Simulation summary

RPBE on rescaled PBEsol geometries gives the (3 2 -1) free surface of W (No. 229) (non-reconstructed, misoriented from the (110) plane) (remark: not checked against measurements) a work function Φ of 4.28 eV.
LAK on r2SCAN geometries predicts that an O atom (bonded to 2 In and 2 Ga at 1.86 to 2.36 Å) in In-Ga-O in the amorphous phase (In:Ga at. ratio 1:2) (non-defective cell, melt-quench realization 1) (remark: such values missed their lab check; a learned potential made the glass) has a ¹⁷O quadrupolar coupling constant C_Q of -1.83 MHz.
PBEsol with a finer k-mesh on r2SCAN+rVV10 geometries gives a ferroelectric o-phase (Pca21) Hf0.5Zr0.5O2 (001) layer between two grounded W (110) contacts (8 cation planes thick, ordered alloy, bcc W strained to fit the film, abrupt single-domain model, polarization counted from cubic fluorite, with 1/6 O removed for each outermost cation at its top interface, polarized toward the top interface) (remark: not checked against measurements; includes any change in the interface's reconstruction) an uncorrected oxygen removal energy at the stoichiometric interface with respect to O2 at 0 K of 4.52 eV per O removed.
optB88-vdW predicts that SiMeCl3 adsorbed on bare C54-TiSi2(001) (coverage 0.64 per nm², reacted: split into SiCH3Cl2 (on Si and Ti) and Cl (on Ti), 1 Si-Cl bond opened) (remark: not checked against measurements; the thin slab distorts; the surface is metastable, as it has a lower form; other products may be lower) has a reactive adsorption energy relative to the gas-phase molecule (negative = exothermic) of -2.65 eV.